Within DFT-r2SCAN, an ordered substitutional alloy with Rh occupying 1/16 of the Mo sites in Mo [Im-3m] (neutral Mo₁₅Rh supercell, space group Pm-3m, uniaxial tension along [100], transverse stresses relaxed) is found to have a ΔV/V0 at 1% tensile strain of 0.4 %, a ΔV/V0 at 2.5% tensile strain of 1.1 %, a ΔV/V0 at 5% tensile strain of 2.2 %, a ΔV/V0 at 7.5% tensile strain of 3.2 %, a ΔV/V0 at 10% tensile strain of 4.0 % and a ΔV/V0 at 11.2% tensile strain of 4.2 %.
NiSi₂ [Fm-3m] (fluorite structure, (001)[110] shear, other stress components relaxed) was studied in DFT-r2SCAN, where its volumetric strain at a shear strain of 1.4% equals 0.0 %, its volumetric strain at a shear strain of 3.5% equals 0.1 %, its volumetric strain at a shear strain of 7% equals 0.2 %, its volumetric strain at a shear strain of 10.5% equals 0.5 %, its volumetric strain at a shear strain of 14% equals 0.9 % and its volumetric strain at a shear strain of 17.5% equals 1.5 %.
Within DFT-r2SCAN, NbAl₃ [I4/mmm] (D0₂₂, uniaxial deformation normal to (001) with the transverse lattice clamped) is found to have a ΔV/V0 at 1.2% tensile strain of 1.2 %, a ΔV/V0 at 3% tensile strain of 3.0 %, a ΔV/V0 at 6% tensile strain of 6.0 %, a ΔV/V0 at 9% tensile strain of 9.0 %, a ΔV/V0 at 12% tensile strain of 12.0 % and a ΔV/V0 at 15% tensile strain of 15.0 %.
CuPd [Pm-3m] (pure shear stress on the (110) plane in the [1-11] direction) was studied in DFT-r2SCAN, where its volumetric strain at a shear strain of 1.4% equals 0.0 % and its volumetric strain at a shear strain of 3.5% equals 0.0 %.
Within DFT-r2SCAN, Ru [Fm-3m] (pure shear stress on the (111) plane in the [1-10] direction) is found to have a volumetric strain at a shear strain of 1.4% of 0.0 %, a volumetric strain at a shear strain of 3.5% of 0.0 % and a volumetric strain at a shear strain of 7% of 0.2 %.
In [I4/mmm] (bct structure, (011) plane sheared toward [100], with the other stresses relaxed) was studied in DFT-r2SCAN (remark: in r2SCAN the structure is unstable, or nearly so, even before it's strained), where its volumetric strain at a shear strain of 1.4% equals 0.0 %, its volumetric strain at a shear strain of 3.5% equals 0.1 %, its volumetric strain at a shear strain of 5.2% equals 0.2 %, its volumetric strain at a shear strain of 6.1% equals 0.2 %, its volumetric strain at a shear strain of 7% equals 0.3 % and its volumetric strain at a shear strain of 7.4% equals 0.4 %.
NiSi [Pnma] (MnP type, b < a < c, under hydrostatic tension) was studied in DFT-r2SCAN (remark: past the first instability in r2SCAN), where its change in volume at 8% average linear strain equals 25.9 %, its change in volume at 10% average linear strain equals 33.0 % and its change in volume at 12% average linear strain equals 39.5 %.
Within DFT-r2SCAN, SiO₂ [P4₁2₁2] (α-cristobalite structure, tension along [001] under uniaxial stress) (remark: past the peak, where the crystal may have given way; past the first instability in r2SCAN) is found to have a ΔV/V0 at 52.5% tensile strain of 28.2 %.
Co [P6₃/mmc] (uniaxial strain ⊥ (10-10), zero transverse strain) was studied in DFT-PBEsol (remark: past the first instability in PBEsol), where its ΔV/V0 at 33% tensile strain equals 33.0 % and its ΔV/V0 at 36% tensile strain equals 36.0 %.